Computed values

CuMnBaAs2 (P4/nmm, #129)
functional: r2SCAN
net spin moment: 0.00 μ_B/atom

Li2MnSe2 (Ibam)
functional: r2SCAN+rVV10
formation energy: -1.19 eV per atom

Ag2MoCl4 (P4/mcc)
functional: r2SCAN+U+rVV10
calculated band gap Eg: 2.54 eV

MoSI (F-43m, #216), start: r²SCAN
functional: GW (G0W0@r2SCAN)
calculated band gap Eg: 1.66 eV

Au2Ag3SbTe4 (Cmc2_1, #36)
functional: r2SCAN+rVV10
mass per unit volume: 8.43 g cm⁻³
cohesive energy: 3.01 eV per atom
D(EF): 0.061 per eV per atom

MnVO3 (P-1)
functional: r2SCAN+U
formation energy: -2.33 eV per atom

SrLa3Al7Si (R3m)
functional: r2SCAN
net spin moment: 0.00 μ_B/atom

Al2NiGd (Cmcm, #63)
functional: r2SCAN
formation energy: -0.64 eV per atom